Computed values

WB2 [R-3m]
functional: optB88-vdW
remark: doubtful: it includes the strain energy of another functional's geometry
formation enthalpy: -0.31 eV per atom